First-principles data

When magnesium- and tungsten-codoped wurtzite AlN, with 25% and 8.33% of cation sites occupied, respectively (stress-free, one quasi-random Al32Mg12W4N48 cell) is calculated with r2SCAN+rVV10, the crystal density is 3.954 g/cm³, the effective polar phonon frequency perpendicular to c is 584 cm-1 and the effective polar phonon frequency (∥ c) is 528 cm-1. We ran RPBE on rescaled r2SCAN cells on the amorphous form of Pd$_{78}$Cu$_{6}$Si$_{16}$ (without spin) (remark: not checked against measurements; a learned potential made the glass) and found that its volumetric mass density is 9.82 g/cm³.